Calculated properties

| crystal | space group | case | functional | result |
|---|---|---|---|---|
| TiTaMo2 | Cmcm, no. 63 | - | r2SCAN+SOC | average volume per atom 16.2 A^3/atom |
| A15 Nb3Pt | Pm-3n | Ru substituting for Pt, 25% Ru | PBEsol | density of states N(E) averaged over approximately E_F ± 0.4 eV 0.946 states/eV per atom |